| compound | symmetry | system | method | phonon-limited resistivity at 77 K by Ziman's formula in r2SCAN, with any correction for spin-orbit coupling [μΩ cm] |
|---|---|---|---|---|
| C15 Pt2Ca | Fd-3m, no. 227 | - | the Boltzmann equation for a metal (r2SCAN, scaled by Ziman's formula, with PBEsol's spin-orbit correction) | 6.17 |
| cubic TaTi7C8 | Fm-3m, no. 225 | - | the Boltzmann equation for a metal (r2SCAN, scaled by Ziman's formula, with PBEsol's spin-orbit correction) | 0.68 |
| monoclinic Ir2Y2Ge | C2/c, no. 15 | - | the Boltzmann equation for a metal (r2SCAN, scaled by Ziman's formula, with PBEsol's spin-orbit correction) | 29.39 |
| tetragonal Pt3CaB | P4mm, no. 99 | - | the Boltzmann equation for a metal (r2SCAN, scaled by Ziman's formula, with PBEsol's spin-orbit correction) | 4.41 |
| orthorhombic Ti2HfC | Cmmm, no. 65 | - | the Boltzmann equation for a metal (r2SCAN, scaled by Ziman's formula, with PBEsol's spin-orbit correction) | 3.98 |
| ThPdAl3 | I4mm | - | the Boltzmann equation for a metal (r2SCAN, scaled by Ziman's formula, with PBEsol's spin-orbit correction) | 2.27 |
| orthorhombic IrTiZr | Imma, no. 74 | - | the Boltzmann equation for a metal (r2SCAN, scaled by Ziman's formula, with PBEsol's spin-orbit correction) | 6.03 |
| AcRh6Sn4 | P-6m2 | - | the Boltzmann equation for a metal (r2SCAN, scaled by Ziman's formula, with PBEsol's spin-orbit correction) | 4.89 |
| tetragonal Cu2PtSc | I4/mmm, no. 139 | spin-orbit: if heavy | the Boltzmann equation for a metal (r2SCAN, scaled by Ziman's formula, with PBEsol's spin-orbit correction) | 1.81 |
| rhombohedral Au4MgSc3 | R-3m, no. 166 | - | the Boltzmann equation for a metal (r2SCAN, scaled by Ziman's formula, with PBEsol's spin-orbit correction) | 10.65 |
| SrAuGa | Imm2 | - | the Boltzmann equation for a metal (r2SCAN, scaled by Ziman's formula, with PBEsol's spin-orbit correction) | 9.76 |
| cubic Al12Mg16Th | I-43m, no. 217 | - | the Boltzmann equation for a metal (r2SCAN, scaled by Ziman's formula, with PBEsol's spin-orbit correction) | 4.26 |